Simulation summary

According to r2SCAN, Al1 Ni2 Ta1 (Fm-3m) has a cell volume per atom of 13.1 Å³ per atom.
According to PET-OMat-S (machine-learned potential), MgZn2Cd2Te5 (P1) has a transverse wave speed cT in a polycrystalline solid of 1.784 km s⁻¹ and a θD from elastic constants of 184.9 K.
At the MACE-MPA-0 (machine-learned potential) level, Cu1 Ga1 O6 Sn2 (R3) shows a G_VRH of 50.74 GPa, a modulus of elasticity (Hill average) of 136.8 GPa, an elastic stiffness constant C11 of 266.3 GPa, an elastic stiffness constant C12 of 143.1 GPa, an elastic stiffness constant C13 of 91.69 GPa and an elastic stiffness constant C33 of 197.7 GPa.
At the LDA (VWN) level, Ba2LaRuO6 (R-3) (+1.5% biaxial strain in the (0001) plane) (remark: not the ground state) shows a magnetic moment per atom of 0.29 Bohr magnetons per atom.
According to PBEsol, Ca1 Cu1 La1 Pd1 (Amm2) has a formation enthalpy of -0.43 eV per atom.
According to LDA, Ca1 I1 In1 O2 (C2/m) has a wavenumber of the lowest-lying optical phonon at the Brillouin zone centre (negative if imaginary) of 47.66 1/cm.
At the r2SCAN level, Fe5 Mo1 (C2/m) (remark: doubtful) shows a cell volume per atom of 12.2 Å³ per atom.
At the HSE06 level, ordered MgCuAs0.75P0.25 (I4mm) shows a ΔE_mix vs. P4/nmm MgCuAs and P4/nmm MgCuP of 3.454 meV per atom.
At the r²SCAN+rVV10 level, Be1 Se2 Te2 Zn3 (Pmm2) shows a directionally averaged hole effective mass (harmonic mean) of 0.286 m_0.
At the MACE-MPA-0 (machine-learned potential) level, Ca1 P1 Pd2 Si1 (I4mm) shows a cell volume per atom of 17.3 Å³ per atom.
At the r2SCAN level, ordered Mg0.5Zn0.5Te (R3m) shows a cell volume per atom of 31.1 Å³ per atom.
At the TPSSh level, Al2 As2 In1 N1 (I-4m2) shows a calculated lowest direct bandgap of 0.197 eV.
At the HSE06 level, HgZnSe2 (Cm) (at 4 GPa) shows a calculated lowest direct bandgap of 1.088 eV.
According to PBEsol+U+D4, BaCaOS (P63mc) (remark: doubtful) has a directionally averaged hole effective mass (harmonic mean) of 2.395 m_0.
At the GW (G0W0@r²SCAN) level, Sr2ZnO3 (Immm) shows a calculated energy gap of 3.88 eV.
At the HSE06 level, NbCuSn (P63/mmc) shows a formation enthalpy of -0.02 eV per atom.